[r2SCAN meta-GGA] amorphous In-Ga-Zn oxide (In:Ga:Zn = 1:2:1), Zn atom (with a share of the trapped electrons; neighbours O at 1.97, 2.05 and 2.08 Å; nearest metal Ga at 2.48 Å; 2.02 Å from the defect) at an O vacancy (charge 0; the missing O was bonded to 2 Ga and 2 Zn; nearest metals Ga at 1.3 Å, Zn at 1.8 Å, Zn at 2.0 Å, Ga at 2.4 Å and Ga at 3.2 Å) (remark: not checked against measurements; a learned potential made the glass; includes a lasting rearrangement of the glass; with the core hole its sign may differ): initial-state Zn 1s binding-energy shift (relative to its element's mean in the defect-free film) = 0.88 eV, initial-state Zn 1s binding-energy shift (relative to the same atom without the defect) = 0.56 eV